Simulation summary

compound	symmetry	case	method	remark	result
HfSnGe2O8	Imm2	neutral Hf-on-Ge antisite (site 1 of 2), 36-atom cell, from the pure elements	DFT-PBEsol	-	E_form -5.40 eV
ordered LiSrAs0.5P0.5	Pmc21, orthorhombic	-	DFT-PBEsol	-	heat of formation -1.02 eV/atom
ZrTa2C(100) slab	Cmmm, orthorhombic	4.8 Å film	DFT-r2SCAN	-	mean nearest-neighbour distance 2.213 Å; height difference between the highest and lowest nuclei in the film 2.741 Å; smallest interatomic separation 2.134 Å
ordered GaP0.4As0.4Sb0.2(100) slab	C2, monoclinic	4.5 Å film	DFT-HSE06	-	calculated electronic band gap 0.00 eV
Ti2W2C3	R3m	neutral C vacancy (next to 6 Ti), 28-atom cell	DFT-r2SCAN	doubtful: the average over energy may be far from the value at the Fermi level itself, and can even change the other way	density of states N(E) averaged over approximately EF ± 0.4 eV 0.455 states/eV per atom
V2Pd3	I4/mmm	(110) surface, 7.6 Å film	DFT (LDA)	doubtful	work function φ 4.43 eV
BaH2O7Br2	C2/c, monoclinic	S-on-O substitution (SO) (site 4 of 4), 1 in 14	DFT-PBEsol	-	substitution energy E_sub 2.13 eV
CaAuSb	-	(10-10) film, about 8 Å thick	N12-SX	-	calculated electronic band gap 0.61 eV
Pt2NiCuAl2	R3m, rhombohedral	neutral missing Al atom (VAl) (site 1 of 2), 24-atom cell, from the pure elements	DFT-HSE06	doubtful: it includes the strain energy of another functional's geometry	E_form 2.91 eV
TeSe2	-	neutral missing Te atom (VTe) in a sheet, 36-atom cell	HSE12	doubtful: the run may have ended in a false, metastable or unconverged electronic or spin state	calculated largest energy gap near the Fermi level 0.977 eV
CuAl2Se4	P-42m, tetragonal	Sb-on-Se substitution (SbSe), 1 in 16	DFT-r2SCAN	-	density of states N(E) averaged over approximately EF ± 0.4 eV 0.470 states/eV per atom
In2Se	Cmcm	(001) surface, 12.0 Å film	DFT (LDA)	-	work function φ 4.40 eV
TiMo3(110) slab	Fm-3m, cubic	11.0 Å film	DFT-r2SCAN	-	mean nearest-neighbour distance 2.668 Å; height difference between the highest and lowest nuclei in the film 8.924 Å; smallest interatomic separation 2.586 Å
HfZr2N	R-3m, rhombohedral	C-on-N substitution (CN), 1 in 7	DFT-HSE06	-	density of states N(E) averaged over approximately EF ± 0.4 eV 0.691 states/eV per atom
La3RhSe2(001) slab	I4/mmm, tetragonal	8.9 Å film	DFT-HSE06	-	work function φ 2.73 eV
BaCrO4	Cmcm, orthorhombic	-	DFT-PBEsol	-	lowest zone-center optical phonon frequency (negative if imaginary) 21.71 cm⁻¹
LaCN2F	P21/m	(110) surface, 9.4 Å film	HISS	-	calculated electronic band gap 4.85 eV
TiSi2C3	P3m1	(11-20) surface, 7.8 Å film	DFT-PBEsol	-	ionisation energy 4.64 eV
CeTi2O6(11-20) slab	P-31m, trigonal	10.1 Å film	r2SCAN+rVV10	-	ionisation energy 7.35 eV
Rb2Cu2ZrS4	C2/m, monoclinic	-	DFT-HSE06	-	calculated electronic band gap 0.90 eV
HfMnAu4(101) slab	P4/mmm, tetragonal	9.6 Å film	SevenNet-0 (machine-learned potential)	-	surface energy γ 1.17 J m-2
Mg4VO5	I4/m, tetragonal	-	DFT-HSE06	not the ground state	heat of formation -2.73 eV/atom
RbCuCl3	I4/mmm	neutral O interstitial, 30-atom cell, from the pure elements	r2SCAN+D3(BJ)-ATM	doubtful: it includes the strain energy of another functional's geometry	E_form 0.60 eV
A15 Nb3Ge	Pm-3n, cubic	Sc-on-Ge substitution (ScGe), 25% Sc	HSEsol	-	density of states N(E) averaged over approximately EF ± 0.4 eV 0.640 states/eV per atom
rock-salt YS	Fm-3m	Se substituting for S, 12.5% Se	DFT-r2SCAN	-	density of states N(E) averaged over approximately EF ± 0.4 eV 0.415 states/eV per atom
Sr2SeBr2	R-3m, rhombohedral	free-standing 2D crystal, 2 layers	HSE06+D3	-	EA 2.92 eV
Ir8Pt(101) slab	I4/mmm, tetragonal	10.4 Å film	MACE-MPA-0 (machine-learned potential)	-	surface energy γ 2.79 J m-2
Pt5CdP	P4/mmm, tetragonal	Ga-on-Cd substitution (GaCd), 1 in 4	WC	-	density of states N(E) averaged over approximately EF ± 0.4 eV 0.394 states/eV per atom
ordered In0.375Ga0.625Se	P3m1, trigonal	Pb-on-Ga substitution (PbGa) (site 4 of 5), 1 in 15	optB86b-vdW	doubtful	total spin moment per cell 0.333 μB; largest atomic spin magnetic moment 0.043 μB
VW2Ge3Si3(110) slab	I4mm, tetragonal	4.6 Å film	DFT-HSE06	-	calculated electronic band gap 0.00 eV
Be17Zr2	R-3m, rhombohedral	Y-on-Zr substitution (YZr), 1 in 4	PET-MAD-S 1.6 (machine-learned potential)	-	substitution energy E_sub 1.00 eV
Ga2GeTe	I-42d, tetragonal	-	DFT-r2SCAN	-	c33 85.96 GPa; c44 41.17 GPa; Poisson's ratio νH in the Hill approximation 0.240; polycrystalline P-wave velocity 4.274 km/s; speed of sound (shear waves, polycrystal) 2.499 km/s; elastic-constant Debye temperature TD 276.6 K